| formula | symmetry | system | functional | remark | result |
|---|---|---|---|---|---|
| Ru(CO)5 on H-precovered Ru(0001) (10.1 H/nm²) | - | 1.59 nm² cell | RPBE//rev-vdW-DF2 | the same calculation in rev-vdW-DF2 missed its lab check on clean surfaces; a ligand is bound by another atom than usual; an adsorbed state may be short-lived; it may split as it lands; the search may have missed a lower arrangement of the layer | ΔΔE_ads vs. clean surface (positive = weaker binding) 0.69 eV |
| intermediate of the gas-phase ligand exchange Rh(acac)(cod) + AlCl3 → Rh(cod)Cl + Al(acac)Cl2 | - | singlet, with both the old and the new bonds; acac: acetylacetonate, cod: 1,5-cyclooctadiene | ωB97X-D3(BJ) | - | molar entropy at 298 K and 1 bar referenced to the isolated reactants -180.6 J/(mol K); Hirshfeld charge of the first reactant fragment 0.36 e |
| a free-standing (0001) film of 2 cation layers cut from wurtzite (P63mc) GaN | - | 2×2 cell, with 3 × (OH⁻ added on the positive face and H⁺ added on the negative face) per 35 Å² cell | r²SCAN+rVV10 | not checked against measurements; it may have no barrier to the lower form; only metastable | excess energy over the most stable geometry identified for the same slab 36 meV per cation |
| amorphous 2:1:3 indium-gallium-zinc oxide | - | O atom (bonded to 1 In, 1 Ga and 1 Zn; 3.03 Å from the defect) at an O vacancy (charge +2; the missing O was bonded to 2 Ga and 2 Zn; nearest metals Ga at 1.9 Å, Zn at 2.4 Å, Ga at 2.4 Å, Zn at 2.5 Å and Zn at 3.6 Å) | LAK on r²SCAN geometries | such values missed their lab check; a learned potential made the glass; includes a lasting rearrangement of the glass | nuclear quadrupole coupling constant C_Q of ¹⁷O 5.17 MHz |
| reaction Ir(EtCp)(chd)* → Ir(cyclo[C(CHCH3)CHCHCHCH])(chd)* + H* on Ir(211) precovered with 5.5 H per nm² | - | 1.82 nm² cell, chd: 1,3-cyclohexadiene | RPBE//rev-vdW-DF2 | the clean surface's value is doubtful | ETS(covered) − ETS(clean), both relative to the gas phase 2.10 eV |
| the gas-phase abstraction Co(Me-amd)2 + H → Co(CH3NC(CH3)NCH2)(Me-amd) + H2 | - | Me-amd: N,N'-dimethylacetamidinate | PW6B95-D3(BJ)//ωB97X-D3(BJ) | the same calculation in ωB97M-V missed its lab check on transition metals' reaction enthalpies; spin-contaminated | enthalpy of reaction at 298 K -88.5 kJ mol⁻¹ |
| AlInP2 | No. 115 | Ba_In center | HSE06 | - | r_min(Ba–P), charge state q = +1 2.90 Å; barium displacement from the lattice site in the +1 charge state 0.91 Å; r_min(Ba–P), charge state q = 0 2.88 Å; barium displacement from the lattice site in the 0 charge state 0.67 Å; r_min(Ba–P), charge state q = -1 2.90 Å; barium displacement from the lattice site in the -1 charge state 0.33 Å |
| β-Si3N4(0001) surface with 6.0 NH2 and 6.0 NH groups per nm² | - | C atom (in C2H7NSi; bonded to 3 H and N; one of 2 alike) of the adsorbed product of the step N-SiH(NMe2)2* + H → N-SiH(NMe2)* + HNMe2 (earlier: SiH(NMe2)3 binds at N-H and loses NMe2 as HNMe2), coverage 0.67 per nm² | HSE06 ΔSCF on r²SCAN+rVV10 geometries | not checked against measurements; the product may have lower forms | shift in carbon 1s binding energy from that of carbon bonded to 3 H and N in tris(dimethylamino)silane vapour -1.06 eV |
| amorphous 3:2:1 indium-gallium-zinc oxide | - | Ga atom (bonded to 4 O; 3.22 Å from the defect) at an O vacancy (charge 0; the missing O was bonded to 1 In, 2 Ga and 1 Zn; nearest metals In at 1.6 Å, Ga at 1.6 Å, Ga at 2.7 Å, Zn at 3.1 Å and Ga at 3.2 Å) | HSE06 on r²SCAN geometries | such values missed their lab check; a learned potential made the glass; the structure isn't a minimum in HSE06 | quadrupole interaction constant C_Q of the ⁷¹Ga nucleus 8.4 MHz |
| perfect crystal of fluorite NiSi2 | - | pulled normal to (113) at 0 K with the lateral lattice held and no shear, in its smallest cell, which allows no slip, tension positive | PBEsol | - | normal stress at 0% strain -0.1 GPa; normal stress at 3% strain 6.2 GPa; normal stress at 6% strain 11.4 GPa; normal stress at 9% strain 15.5 GPa; normal stress at 12% strain 18.9 GPa; normal stress at 15% strain 21.7 GPa |
| alpha-Al2O3 | No. 167 | Ga_Al-H_i associate, net spin 0 μB at charge +1 and 1 μB at charge 0, in a metastable form at charge 0 | HSE06 | one charge is never the lowest (negative U); such values missed their lab check | lattice relaxation energy in charge state +1, starting from the relaxed structure of charge state 0 1.91 eV; mean number of phonons emitted (Huang–Rhys factor) on relaxing in charge state +1 from the charge 0 geometry 31; effective harmonic phonon energy of the q = +1 potential energy curve in the +1/0 configuration coordinate diagram 55 meV; effective harmonic phonon energy of the q = 0 potential energy curve in the +1/0 configuration coordinate diagram 50 meV; PL FWHM (0 K, hole capture, initial charge 0) 0.75 eV |
| (111) face of TiN with NH filling all positions of the missing next nitrogen layer | - | Cl atom (bonded to Al; accepting 2 H bonds from N; one of 3 alike) of intact adsorbed AlCl3, coverage 1.08 per nm² | RPBE ΔSCF on r²SCAN+rVV10 geometries | its lab check passed, but had no case like this; an idealized termination; a bond of the surface opens | Cl 2p3/2 core-level binding energy relative to EF (calibrated against one experimental peak) 199.13 eV |
| perovskite BaTiO3 with 4 K for Ba and 4 Nb for Ti in 8 formula units | - | one quasi-random cell, stress-free, space group Cc | r²SCAN+rVV10 | not checked against measurements | mean Ba–X distance (X = bonded atom) 2.821 Å; shortest bond distance involving barium 2.740 Å; effective coordination number of Ba 11.9; maximum displacement of barium atoms from their ideal sites 0.09 Å; mean K–X distance (X = bonded atom) 2.842 Å; shortest bond distance involving potassium 2.744 Å |
| baddeleyite (ZrO2) | - | Ge_Zr-Ge_Zr associate, charge 0, atom: Ge with 5 O at 1.83 to 1.95 Å, part of the defect | PBEsol ΔSCF on r²SCAN geometries | such values missed their lab check | Ge 2p binding energy minus that of germanium substituting for zirconium in charge state 0 0.05 eV |
| Ru at the Σ13 (510)[001] symmetric tilt grain boundary in fcc Cu | - | substituting for Cu, 1.02 solute atoms per nm² | r²SCAN + Landauer transport | this method missed its lab check on pure metals' clean boundaries; what a magnetic solute adds depends strongly on the functional; the functionals differ on the solute's moment; may not be converged | excess specific resistance relative to the clean boundary 0.097 fΩ m²; specific resistance (resistance × area) 0.209 fΩ m²; mean electron reflection probability 19.1 %; areal Landauer conductance 0.9135 ×10¹⁵ S/m² |
| AlSc | No. 221 | Na diffusion via vacancies, on Sc's site, paired with a vacancy of Sc, rich limits set by the pure elements or spontaneous vacancies, ignoring other compounds | RPBE on r²SCAN geometries | the same calculation in r2SCAN missed its lab check; the whole cell distorts, so it may depend on the cell's size; an upper bound; diffusion in real samples may be far faster | Sc-rich activation energy for diffusion via equilibrium vacancies 2.51 eV; Al-rich activation energy for diffusion via equilibrium vacancies 1.65 eV |
| cell of 16 MgO formula units in the NaCl structure with 8 Zn substituting for Mg | - | one quasi-random cell, stress-free, space group P1 | HSE06 on r²SCAN+rVV10 geometries | not checked against measurements | calculated VBM–CBM gap 3.94 eV |
| rutile SnO2 | - | In_Sn-In_Sn associate, charge 0, spin 1, about Cs symmetry, nucleus: Sn with 6 O at 2.01 to 2.18 Å, 3.96 Å from the atom with the most spin | PBEsol on HSE06 geometries | not a gapped ground state in this method | Voronoi spin population of the atom -0.006 electrons |
| α-cristobalite SiO2(101) with a single-silanol density of 4.9 nm⁻² | - | band of the bend of OH bonded to Si (mixed with the Si-O stretch of OH bonded to Si; motion of the slab's own bonds; the lower in wavenumber of 2 such; one mode per cell) at the reacting site before the step In-O-H* + HfCl4 → In-O-HfCl3* + HCl (earlier: InMe3 binds at O-H and loses Me as CH4, then H2O replaces the grafted group's Me with OH, releasing CH4 (twice)), 1.6 nm² cell | r²SCAN+rVV10 | such values missed their lab check in r2SCAN+rVV10 | harmonic vibrational frequency 871 cm^-1 |
| Al8SbAs7 | No. 216 | Fe_Al center, an ordered alloy, on the 16e site with 3 As + 1 Sb neighbours at a mean 2.49 Å | DD-RSH-CAM | less sure for a partly filled d or f shell; this method missed its lab check | (0/-1) defect level above the top of the valence band 0.76 eV; (0/-1) defect level below the bottom of the conduction band 1.02 eV |
| amorphous InGaZnO4 (cooled at 3 K/ps) | - | O atom (neighbours Ga at 1.88 Å (which has 4 O), Ga at 1.90 Å (5 O), In at 2.10 Å (5 O)), defect-free, quenched sample 5, 1 eV broadening, energy scale calibrated to ZnO's measured peak | LAK with a full core hole on r²SCAN geometries | not checked against measurements; a learned potential made the glass | O K-edge absorption cross section at the 1st of 2 peaks 1.21 Mb; O K-edge absorption cross section at the 2nd of 2 peaks 0.76 Mb |
| AlTiN2 | No. 141 | I at a vacancy trap on the Ti sublattice | r²SCAN | not checked against measurements; the small cell strains the interstitial, raising its energy; the lone vacancy reconstructs, with one Al atom moved from its own site to a site of Ti | log10 of the vacancy concentration per host atom required to trap 50% of the I at 100 °C -55.4; log10 of the vacancy concentration per host atom required to trap 50% of the I at 400 °C -30.7; log10 of the vacancy concentration per host atom required to trap 50% of the I at 800 °C -19.2 |
| stibnite Sb2S3 | No. 62 | Sn_S center, on the 4c site with 3 Sb neighbours at a mean 2.75 Å | r²SCAN+rVV10 with HSE06 band edges | a charge may not be stable; an unsure finite-size correction | (+6/+4) defect level above the top of the valence band 0.18 eV; (+6/+4) defect level below the bottom of the conduction band 1.65 eV |
| reaction Mo(C6H6)2* → Mo(cyclo[CCHCHCHCHCH])(C6H6)* + H* on Mo(321) precovered with 10.8 NH per nm² | - | 1.67 nm² cell | RPBE//rev-vdW-DF2 | - | ETS relative to the gas-phase reactant 1.43 eV |